DFT results

compound & space group & case & method & result \\
\hline
AlBNP & P$\bar{6}$m2, No. 187 & -3% [11$\bar{2}$0] uniaxial strain & PBE+D3(BJ) & energy difference ΔE with respect to the unstrained lattice 15.89 meV atom⁻¹; tension-positive uniaxial stress -12.14 GPa \\
FO$_{2}$Ta & P4$_{2}$/mmc, No. 131 & ε$_{biax}$ = +3% in the (001) plane, all other strains zero & PET-OMat-S (machine-learned potential) & energy difference ΔE with respect to the unstrained lattice 36.72 meV atom⁻¹; avg. in-plane stress (+ = tension) 11.81 GPa \\
WTeO6 & R-3 & +2% biaxial strain in the (0001) plane & PET-OMat-S (machine-learned potential) & energy difference ΔE with respect to the unstrained lattice 3.730 meV atom⁻¹; avg. in-plane stress (+ = tension) 2.289 GPa \\
LaCrTeO$_6$ & P$\bar{3}$1c & uniaxially strained by +2.25% along [11$\bar{2}$0], zero transverse strain & MACE-MPA-0 (machine-learned potential) & energy difference ΔE with respect to the unstrained lattice 5.161 meV atom⁻¹; tension-positive uniaxial stress 5.281 GPa \\
Cs2LiAsI6 & P4/mmm & +1% biaxial strain in the (001) plane & PET-MAD-S 1.6 (machine-learned potential) & energy difference ΔE with respect to the unstrained lattice 0.775 meV atom⁻¹; avg. in-plane stress (+ = tension) 0.300 GPa \\
rutile O$_{2}$Sn & - & ε$_{biax}$ = +1.5% in the (001) plane, all other strains zero & rigid-ion Morse (force field) & energy difference ΔE with respect to the unstrained lattice 7.896 meV atom⁻¹; avg. in-plane stress (+ = tension) 6.771 GPa \\
M'-O$_{4}$TaY & P2/c, No. 13 & under biaxial strain of -1.5% in the (001) plane & MACE-MPA-0 (machine-learned potential) & energy difference ΔE with respect to the unstrained lattice 4.012 meV atom⁻¹; avg. in-plane stress (+ = tension) -3.518 GPa \\
HgS$_{2}$Se$_{2}$Zn$_{3}$ & Cm, No. 8 & uniaxial [100] strain of +1.5%, laterally clamped & r²SCAN & energy difference ΔE with respect to the unstrained lattice 1.575 meV atom⁻¹; tension-positive uniaxial stress 1.632 GPa \\